DFT results

Formula, Space group, Case, Method, Remark, Result
pristine TiN(100), -, "C atom (bonded to 2 H, O and C) of intact adsorbed EtOH, at a coverage of 0.86/nm²", r2SCAN on r2SCAN+rVV10 geometries, the hole is probably overscreened in this small cell, atoms-in-molecules (AIM) charge on C with the core vacancy present and its charge counted -0.63 e; increase in the adsorbate's Bader electron population with the core hole (an overestimate of the charge transfer) 0.59
"charge-compensated Sc-doped HfO₂, space group Pbcn (No. 60), 6.25% cation-site doping, 1.56% of O sites vacant", -, "fully relaxed, single Hf₃₀Sc₂O₆₃ SQS", r2SCAN+rVV10, not checked against measurements, "min(apc, bpc, cpc) 4.917 angstrom; intermediate edge length of the pseudocubic cell 5.202 angstrom; largest of the three pseudocubic cell lengths 5.680 angstrom"
O interstitial in a stack of monoclinic HfO₂(010) between two TiN(001) electrodes, -, "within the electrode, d = 2.3 Å from interface 1, 9.4×10¹³ cm^-2", PBEsol, one site in one model; the defect moves or rebonds away from this site; not checked against measurements, "defect formation energy for electrons exchanged with the electrode Fermi level, with respect to O₂ molecules -0.05 eV"
a 4-atom Mo cluster on monolayer WS2, -, "lowest form found, unreacted with the surface", r2SCAN+rVV10, this method missed its lab check, per-atom dissociation energy of the supported cluster into isolated adatoms 1.96 eV; detachment energy of one atom to an isolated adatom 3.34 eV; energy per metal atom referenced to the bulk phase of the metal 3.22 eV; average energy per atom needed to remove all atoms of the cluster from the surface to vacuum as free atoms 2.77 eV; ΔE of fission into supported clusters of size 2 and 2 3.45 eV
(426̄1) twin grain boundary in WC-structure MoP, -, -, PBEsol, not checked against measurements, work of separation 3.57 J/m2
monoclinic HfO₂, "P2₁/c, monoclinic", "copper interstitial (Cuᵢ), total magnetic moment 0 μB for q = +3 and 1 μB for q = +2", HSE06, "the host also self-traps holes; such barriers missed their lab check, and real ones can be far lower", "hole capture barrier Eb (classical, CCD, initial charge state q = +2) 0.05 eV; non-radiative hole-capture barrier by Marcus theory, starting from charge state +2 0.05 eV"
parallel-aligned MoS₂ bilayer undergoing in-plane interlayer translation from AbA BcB to AbA CaC registry, -, "P⊥ = 2 GPa, sites bottom → top, anions uppercase", r2SCAN+rVV10, this method missed its lab check, Frenkel–Kontorova soliton width for a shear wall 3.11 nm
alpha-Al2O3, R-3c, "N on O's site next to a vacancy of O, charge +2, spin 1/2, about C1 symmetry, nucleus: Al with 5 O at 1.86 to 1.97 Å and 1 N at 2.00 Å, 2.0 Å from the atom with the most spin", PBEsol on HSE06 geometries, the isotropic part lacks core polarization, isotropic hyperfine parameter a for ²⁷Al -7.98 MHz; axial hyperfine coupling constant b of ²⁷Al with A∥ = a + 2b 2.22 MHz
aqueous-phase scission of the silicon–oxygen bond in Si(OH)F₂-OSiH₃ (a molecular model for SiO₂) by HCl, -, "explicit solvation by 3 extra waters, 1 molar etchant in preassociated form, associative channel", ωB97M-V/SMD//B3LYP-D4, this method missed its lab check, "G_rel of the reactant complex (RC) at 25 °C, with the infinitely separated reactants set to zero 18.2 kJ mol⁻¹; Gibbs free energy of the first transition state (Si-Cl bond formation) relative to the separated reactants at 25 °C 49.2 kJ mol⁻¹; free energy ΔG of the reaction intermediate referenced to infinitely separated reactants (adduct, 25 °C) 46.7 kJ mol⁻¹; Gibbs free energy ΔG at 25 °C of the second transition state, in which the Si–O bond breaks and H is transferred, referenced to infinitely separated reactants 82.1 kJ mol⁻¹; ΔG of the product complex vs. separated reactants (25 °C) 55.7 kJ mol⁻¹"
reaction Cu(acac)2* → Cu(CH3C(O)CHC(CH2)O)(acac)* + H* on Al-terminated θ-CuAl2(001) precovered with 21.9 Cu per nm², -, "1.83 nm² cell, acac: acetylacetonate", RPBE//rev-vdW-DF2, "counts from the reactant's rearranged layer; the top may be too high, as its layer is in a higher form than the reactant's; the layer is metastable", transition-state energy relative to the gas-phase reactant 0.63 eV
methylated amorphous SiO₂ with 2.8 Si-CH₃/nm² and 1.4 OH/nm² (model of SiOCH), -, "reaction O-H* + Mo(MeCp)(CO)2(NO) → O-Mo(CO)2(NO)* + MeCpH (Mo(MeCp)(CO)2(NO) = dicarbonyl(methylcyclopentadienyl)(nitrosyl)molybdenum), at a gas pressure of 10 Pa, in a 1.45 nm² simulation cell", transition-state theory on HSE06-D3(BJ)//r2SCAN+rVV10, not checked against measurements; one patch of a glass that a learned potential made; the slab may have a lower form, activation energy from the local Arrhenius slope for gaseous product desorption at 250 °C 0.98 eV; log10 k_des (k_des in s⁻¹) for the gaseous product at 250 °C 9.1
gaseous SiCl, -, name: chlorosilylidyne radical, ωB97M-V//ωB97X-D3(BJ), -, silicon 3p content of the orbital containing the added electron in the relaxed negative ion 92 %; chlorine 3p content of the orbital containing the added electron in the relaxed negative ion 7 %; √⟨r²⟩ of the excess-electron orbital at the anion's equilibrium structure 2.0 angstrom
TiSi, "Pnma, orthorhombic", "jump of one host Ti atom into a neighboring Ti vacancy, d = 3.19 Å, Δ(x, y, z) = (-0.35, 0.5, 0.26) in fractional coordinates", r2SCAN + a wind-force scattering model, "this method missed its lab check; may be far off, as the crystal has few carriers; its sign is often wrong in transition metals", "electromigration wind-force coefficient K, Z*_wind × ρ, with j parallel to the jump vector (negative = force in the direction of electron flow) -119 μΩ-cm; electron-wind parameter K (Z*w ρ) for I ∥ a, counted negative when the wind drives the atom along the electron flow -58 μΩ-cm; effective wind charge number times resistivity, K, current along the b axis (negative if the atom is pushed with the electrons) -189 μΩ-cm; wind effective valence multiplied by resistivity, K, for current flow parallel to c (negative sign for a wind force along the electron flow) -177 μΩ-cm"
IrF₂⁻ formation from gaseous IrF₂(NH₂) by electron-induced dipolar dissociation with loss of NH₂⁺, -, -, CCSD(T)//ωB97X-D3(BJ), not checked against measurements, minimum energy thermochemically required for the reaction at 0 K 11.05 eV
non-crystalline MgSiO₃, -, "reaction Mg-O + HF → Mg-F + H-O of one molecule with one Mg-O bond, typical-bond average, N = 3", rev-vdW-DF2 on r2SCAN+rVV10 geometries, the same calculation in r2SCAN+rVV10 missed its lab check on reaction energies; a learned potential made the glass; the search is unsure in glasses with a metal; many such bonds gave no path; at some sites the attacked bond doesn't fully break, reaction energy relative to the gas-phase molecule and the pristine glass (negative = exothermic) -0.13 eV
Ru(0001) fully covered with fcc-site H, -, "surface Ru atom (bonded to 4 H and 9 Ru; 0.1 Å above the adsorbate-free surface's top heavy atom) beside reacted Cl2 (split into 2 × Cl (on Ru)), at a coverage of 0.99/nm²", r2SCAN on r2SCAN+rVV10 geometries, other products may be lower, atoms-in-molecules (AIM) charge on Ru in the ground state 0.19 e; atoms-in-molecules (AIM) charge on Ru with the core vacancy present and its charge counted -0.17 e
amorphous In-Zn-O with In:Zn = 1:5, -, "O atom (bonded to 1 In and 3 Zn at 1.92 to 2.25 Å) (the lower in coupling of 2 such), defect-free, melt-quenched sample 1", LAK on r2SCAN geometries, such values missed their lab check; a learned potential made the glass, C_Q(¹⁷O) -2.44 MHz
aqueous Ga-Sb scission with OH⁻ as the etching species (GaCl₂(H₂O)-SbH₂ cluster for GaSb), -, "hydrolytic pathway, 1 M etchant, 3 added explicit waters", ωB97M-V/SMD//B3LYP-D4, this method missed its lab check; includes the metal's uptake of water; the metal may hold too few waters, "G_rel of the reactant complex (RC) at 25 °C, with the infinitely separated reactants set to zero -61.5 kJ mol⁻¹; Gibbs free energy of the transition state (Ga–O formation, Ga–Sb cleavage, 2 H transfers) relative to the separated reactants at 25 °C 109.4 kJ mol⁻¹; ΔG of the product complex vs. separated reactants (25 °C) -50.7 kJ mol⁻¹"
ordered Ga₀.₁₂₅Al₀.₈₇₅N, "Cm, monoclinic", "chromium incorporated on the gallium sublattice (CrGa), ordered alloy, chemical potentials referenced to the elemental phases", rev-vdW-DF2 with HSE06 band edges, not checked against measurements, formation energy for EF in the middle of the band gap 1.26 eV; defect charge state q (EF at midgap) 1 e
"initially bare NiSi(010), in the setting Pnma, whose b is the shortest axis, after adsorbing 7.1 I per nm²", -, 1.13 nm² cell, r2SCAN+rVV10, "a rebuilt layer, which a real surface needn't reach; the starting surface has a lower form", "mean QTAIM (Bader) atomic charge in the starting surface, surface Ni subsequently bonded to 1 added I -0.41 e; avg. Bader partial charge, surface Ni carrying 1 added I, after modification -0.32 e; starting mean length of the surviving Ni–Si back bonds at surface Ni to which 1 added I will be bonded 2.285 angstrom; ⟨d(Ni–Si)⟩ of the intact back bonds after modification for surface Ni bonded to 1 of the added I atoms 2.294 angstrom"
clean W(110), -, "bis(cyclopentadienyl)dihydridomolybdenum adsorbed on a full inhibitor layer of butanethiol (bound by BuSH → C4H9* + S* + ½ H2; 2.7 per nm²), 1.48 nm² periodic slab model", r2SCAN+rVV10, not checked against measurements, "adsorption energy of the intact molecule, negative when bound -0.73 eV"
gaseous GaCl3(AsH3)⁺, -, "doublet, in loosely held pieces, cation of: (arsine)trichlorogallium", ωB97X-D3(BJ), DFT may falsely share the charge between the ion's pieces, Hirshfeld charge of the gallium atom 0.58 e; minimum Hirshfeld atomic charge q(Cl) -0.11 e; maximum Hirshfeld partial charge among the Cl atoms -0.05 e; Hirshfeld ρs(Ga) 0.01; minimum stockholder (Hirshfeld) spin population at an individual Cl atom 0.00; maximum Hirshfeld Nα − Nβ on one Cl atom 0.20
Zn + Pb system (two neutral atoms in free space), -, "spin-polarized (unrestricted), lowest state found", scalar-relativistic r2SCAN, -, expectation value of the S² operator with the atoms 2.4 Å apart 2.02
"charge-compensated Sc-doped HfO₂, space group Pbcn (No. 60), 12.5% cation-site doping, 3.12% of O sites vacant", -, "fully relaxed, single Hf₂₈Sc₄O₆₂ SQS", r²SCAN, not checked against measurements, "min(apc, bpc, cpc) 4.921 angstrom; intermediate edge length of the pseudocubic cell 5.226 angstrom; largest of the three pseudocubic cell lengths 5.697 angstrom"
the second transition state in the aqueous cleavage of the Si-Si bond of SiH2(OH)-SiH2SiH3 (a cluster model of silicon) by water, -, "3 further explicit waters, in pure water, direct path with no adduct; at this point: 2 H transfers", B3LYP-D4/C-PCM, -, Si–Si distance to the leaving group 4.000 angstrom; imaginary-mode frequency νi (magnitude) 860 cm-1
Rh, Fm-3m, "free-standing 0.66 nm thick (111) film, 3 atomic layers, with 8 N atoms/nm² adsorbed in an ordered layer on the top face, 300 K, current along [10-1]", r²SCAN, "not checked against measurements; magnetic here, unlike the bulk, perhaps spuriously; functionals differ widely on its moments; the adsorbed layer is unstable against desorbing as molecules", ballistic electrical conductance per unit transverse length 11.2 G₀/nm; area-normalized ballistic conductance 1.31 ×10¹⁵ S/m²; area-normalized ballistic conductance relative to bulk 0.567; conductivity relative to bulk at the same constant relaxation time 0.327; majority-spin fraction of the ballistic conductance 48 %; ballistic conductance relative to the clean film along the same crystal direction 0.631
MoO₂F₂* → MoOF₂* + O* on Mo(110) precovered with 10.7 H/nm², -, periodic surface cell of 1.12 square nanometres, harmonic transition-state theory on rev-vdW-DF2, "this method missed its lab check on clean surfaces' barriers; only an estimate, as no saddle converged; may be too fast, as any rise to the separated fragments isn't counted", "200 °C forward rate constant, log10(k/s⁻¹) 8.6; 300 °C forward rate constant, log10(k/s⁻¹) 9.4; 400 °C forward rate constant, log10(k/s⁻¹) 9.9; log10 of the probability of reaction per impinging gas molecule at 300 °C, provided the layer does not block it 0.0"
Al₃Sc, "Pm3̄m, cubic", iron incorporated on the scandium sublattice (FeSc), PBEsol + defect scattering theory, not checked against measurements, "residual resistivity increase per at.% of defects, dilute limit 21.5 μΩ cm per at.%"
reaction Ta((CH3)3CN)(N(CH3)2)3(g) + 3 [Al(CH3)2Cl]2(g) → Al3Ta(s) + 3 Al(CH3)Cl2(g) + CH3C(CH2)CH3(g) + 3 CH3NCH2(g) + 3/2 C2H4(g) + HCN(g) + 2 H2(g) + 5 CH4(g), -, -, optB88-vdW//rev-vdW-DF2, "this method missed its lab check, putting depositions too far uphill", "reaction energy (electronic) 9.41 eV; free energy of reaction, ΔGr, at 200 °C and a partial pressure of 1 bar for each gas 0.42 eV; free energy of reaction, ΔGr, at 300 °C and a partial pressure of 1 bar for each gas -1.25 eV; free energy of reaction, ΔGr, at 400 °C and a partial pressure of 1 bar for each gas -2.90 eV"
6-cation-layer rutile (P42/mnm) TiO₂(100) slab in vacuum, -, "2×2 in-plane cell, uptake of 3 HF per face per 54 Å²", r2SCAN+rVV10, not checked against measurements; sensitive to the arrangement of H; the k-mesh can miss a band edge, "electron affinity from the bulk CBM, averaged over both surfaces 5.42 eV"
an extra P atom in amorphous Ti37Al27C36, -, "relaxed from the largest voids, mean over sites", PBEsol on r2SCAN geometries, not checked against measurements; a learned potential made the glass, dissolution energy relative to bulk P -0.77 eV
"monoclinic P21/c Hf₀.₅Zr₀.₅O₂ with 3.12% Mg substitution on the cation sublattice and, on the O sublattice, 1.56% charge-compensating plus 3.12% uncompensated vacancies", -, "fully relaxed, single Zr₁₆Hf₁₅MgO₆₁ SQS", LDA, not checked against measurements, "min(apc, bpc, cpc) 5.061 angstrom; intermediate edge length of the pseudocubic cell 5.145 angstrom; largest of the three pseudocubic cell lengths 5.223 angstrom"